Computed values

Calculations on the reaction Si-O + H2O → Si-OH + H-O of one molecule with one Si-O bond in carbon-doped oxide (SiCOH) with one CH3 for every three Si (amorphous Si₃₀C₁₀O₅₅H₃₀ model) (lowest of all such bonds tested) with r2SCAN on r2SCAN+rVV10 geometries (remark: barely checked against measurements; the glass is a bond-switching model; probably about 0.2 eV too low, to judge by coupled cluster on molecules) yield a transition-state energy relative to the gas-phase molecule and pristine glass of 0.69 eV.